β-carborundum, boron-carbon pair (BSi–CSi), most stable configuration of each charge state | HSE06 (remark: the pair may not be bound; not checked against measurements) | relaxation volume ΔV<sub>rel</sub> of the -1 charge state, Fermi energy at the valence band edge -16.1 Å3 | relaxation volume for q = -1, E<sub>F</sub> at the CBM -15.7 Å3 | minimum dE_f/dε over defect orientations for biaxial tensile strain in the (001) plane, q = -1, E<sub>F</sub> at the VBM 306 meV/% | maximum dE_f/dε over defect orientations for biaxial tensile strain in the (001) plane, q = -1, E<sub>F</sub> at the VBM 314 meV/% | lowest slope of formation energy vs. tensile strain among defect orientations, uniaxial stress along [110], charge -1, Fermi level at the valence band maximum 162 meV/% | maximum strain derivative of the defect formation energy over orientations, uniaxial tension along [110], charge state -1, Fermi level at the VBM 166 meV/%
OH-terminated α-Al<sub>2</sub>O<sub>3</sub>(0001) with 15.3 bridging OH nm⁻², band of the symmetric N-C stretch of CH3 bonded to N (mixed with the bend of OH bonded to two Al; rock of CH3 bonded to N; one mode per cell) at the reacting site before the step O-H* + O-SiMe2(NMe2)* → (O)2SiMe2* + HNMe2 (earlier: SiMe2(NMe2)2 binds at O-H and loses NMe2 as HNMe2), supercell cross-section 1.4 nm² | PBEsol (remark: such values missed their lab check in r2SCAN+rVV10) | harmonic frequency 973 1/cm
gas-phase dissociative electron attachment e⁻ + SbMe2(NiPr2) → SbMe(NiPr2)⁻ + CH3 | PBE0-D3(BJ)//ωB97X-D3(BJ) (remark: not checked against measurements) | thermochemical threshold at 0 K 1.47 eV
gas-phase reaction SiHCl<sub>3</sub> + PH<sub>3</sub> → PH<sub>2</sub>SiHCl<sub>2</sub> + HCl | ωB97M-V//ωB97X-D3(BJ) (remark: this method missed its lab check on activation energies) | enthalpy of the singlet transition state relative to the separated reactants at 298 K 171.1 kJ mol⁻¹
a Si vacancy near the interface of nitrided SiO2 on the polar faces of 4H-SiC, 3.2 Å into the 4H-SiC from interface 1, the Si face, (0001), of 4H-SiC against nitrided SiO2, at a site bonded to 4 C | r²SCAN (remark: one site in one model; the same calculation in HSE06 missed its lab check) | effective correlation energy U_eff at charge state -2 0.70 eV | effective correlation energy U_eff at charge state -3 0.47 eV
OsAl (Pm-3m), Co on Al's site, rich limits set by the pure elements or spontaneous vacancies, ignoring other compounds | optB86b-vdW on r2SCAN geometries (remark: not checked against measurements) | heat of solution of bulk cobalt at the Os-rich limit 0.84 eV | heat of solution of bulk cobalt at the Al-rich limit 1.58 eV
(Si2O)≡Si• + S near the interface of HfO<sub>2</sub>/SiO<sub>2</sub> on Si(001), interface 1 (SiO<sub>2</sub> on the upper Si(001) face), 0.6 Å into the Si | HSE06 (remark: one site in one model; the passivant also bonds to other atoms; its rebonding leaves an atom further out short of a bond; this method missed its lab check) | one third of the trace of the 29Si hyperfine tensor A, atom with the most spin, charge state 0 -243.6 MHz
diamond cubic elemental silicon, arsenic-platinum pair (AsSi–PtSi), spin magnetic moments of 1 and 2 μB in charge states 0 and -1, respectively | HSE06 (remark: the spin is unsure; such values missed their lab check) | Franck–Condon energy E<sub>FC</sub> in final charge state 0, from the ground-state geometry of initial charge state -1 0.13 eV | Huang–Rhys factor S for relaxation in charge state 0 from the geometry of charge state -1 6.0 | ħω_eff, charge state q = 0, along the 0/-1 configuration coordinate 21 meV | Franck–Condon energy E<sub>FC</sub> in final charge state -1, from the ground-state geometry of initial charge state 0 0.12 eV | Huang–Rhys factor S for relaxation in charge state -1 from the geometry of charge state 0 5.8 | ħω_eff, charge state q = -1, along the 0/-1 configuration coordinate 20 meV
interstitial fluorine just below the Si/Ti-terminated (210) surface of TiSi, axes b < c < a, the most weakly bound atom of an adsorbed layer of 5.1 F atoms/nm² (5 per cell), with the others left on the surface, most stable site up to 2.15 Å deep | rev-vdW-DF2 | F vib. freq. (fixed host, min. of 3 modes) 289 1/cm | F local vibrational mode (LVM) frequency, middle of three, host frozen 333 1/cm | vibrational wavenumber of F in the frozen host (highest of its three modes) 365 1/cm
amorphous gallium zinc oxide with an atomic Ga:Zn ratio of 1:1, O atom (bonded to 2 Ga and 1 Zn; 3.17 Å from the defect) at interstitial H (charge -1; as a hydroxyl; nearest metals Zn at 2.3 Å, Zn at 2.5 Å, Zn at 2.6 Å, Zn at 2.6 Å and Ga at 2.8 Å) | HSE06 on r2SCAN geometries (remark: such values missed their lab check; a learned potential made the glass; metals trap two of the electrons) | electric quadrupole coupling constant C_Q of the O-17 nucleus 5.87 MHz
short-circuited Mo(110)/wurtzite Al<sub>0.67</sub>Sc<sub>0.33</sub>N(0001)/Mo(110) capacitor, 8 cation planes thick, ordered alloy with zigzag chains of the rarer cation, bcc Mo strained to fit the film, abrupt single-domain model, with 1/3 N added for each outermost cation at its top interface, polarized away from the top interface, at the interface that the polarization points toward | r2SCAN+rVV10 (remark: not checked against measurements; an electrode reconstructed) | number of contacts per unit area between film N and electrode Mo atoms 1.2 per nm² | minimum N(film)–Mo(electrode) interatomic distance d<sub>min</sub> 2.62 angstrom | mean interfacial bond length between film N and electrode Mo 2.62 angstrom | number of contacts per unit area between film Al and electrode Mo atoms 14.5 per nm² | minimum Al(film)–Mo(electrode) interatomic distance d<sub>min</sub> 2.76 angstrom | mean interfacial bond length between film Al and electrode Mo 2.90 angstrom
adsorbed rhodium cluster of 6 atoms on clean monoclinic WO<sub>3</sub>(001), no reaction with the surface | rev-vdW-DF2 (remark: the same calculation in r2SCAN+rVV10 missed its lab check; may include a change of the surface itself; the program warned about an electronic state; the flat form isn't level) | energy of the non-flat (heaped or upright) geometry referenced to the flat-lying geometry -2.09 eV